First-principles data

Fe$_3$Ge (space group #225)
functional: r2SCAN meta-GGA
energy of formation: -0.01 eV per atom